| Compound | Space group | Functional | Result |
|---|---|---|---|
| monoclinic Re$_3$S$_3$SeTe$_2$ | Cm, monoclinic | TM | net spin moment 0.1 Bohr magnetons per atom |
| orthorhombic Au$_{12}$Sn$_3$Sb | Fmm2, orthorhombic | r2SCAN | length of lattice vector a 10.49 angstrom; unit-cell parameter b 11.78 angstrom; c-axis lattice parameter 10.01 angstrom; mass density 15.27 g/cm3; average distance from each atom to its closest neighbor 2.874 angstrom |